* orthorhombic nickel germanide (100) (Pnma, orthorhombic), d_slab = 8.0 Å: WC electron work function 4.56 eV
* NiSi, (001) film, about 11 Å thick, with Pd for the outermost Ni: LDA electron work function 4.75 eV
* HfWO4 (010) (Cmmm, orthorhombic), d_slab = 3.5 Å: LDA electron work function 4.81 eV
* TaTe2 (tantalum ditelluride) (P6_3/mmc, hexagonal), two-dimensional (2D) nanosheet, 2L: PBE+D3(BJ) (remark: doubtful) electron work function 5.00 eV
* Zr2NbCN2 (Imm2), (010) surface, 9.1 Å film: LDA electron work function 3.09 eV
* ZnPb (110) (Pm-3m, cubic), d_slab = 10.4 Å: WC electron work function 3.79 eV
* MoCo2B4, slab cut parallel to the (001) plane, thickness ~12 Å, Fe replacing the outermost Co atoms: PBEsol electron work function 4.71 eV
* CoAl (cobalt aluminide) (R-3m, rhombohedral), (11-20)-oriented surface, d_slab = 6.8 Å: PBE electron work function 4.12 eV